Computed values

Cs₂LiTbCl₆ (space group Fm3̄m) | r2SCAN+rVV10 | modulus of rigidity (G) 15 GPa | modulus of elasticity 37 GPa
V₂RuGe(210) slab (space group F4̄3m) | r²SCAN | work function φ 4.0 eV
La₂Si₃O₉ (space group P6₃/m) | r²SCAN | formation energy per atom -3.3 eV per atom
La₂AlTe (space group Cmcm) | r2SCAN+rVV10 | compression modulus 55 GPa